interstitially incorporated H in amorphous In–Ga–Sn–Zn–O (atomic ratio In:Ga:Sn:Zn = 2:1:1:2), 145-atom sample no. 5
functional: DD-PBE0
remark: a learned potential made the glass; the activation energy is too high, to judge by measurements on In-Ga-Zn oxides
long-range migration barrier from the deepest site (charge +1): 1.40 eV

H interstitial in 3:1:2 (In:Al:Zn) amorphous In-Al-Zn oxide, 154-atom sample no. 4
functional: HSE
remark: a learned potential made the glass; the activation energy is too high, to judge by measurements on In-Ga-Zn oxides
long-range migration barrier from the deepest site (charge +1): 1.42 eV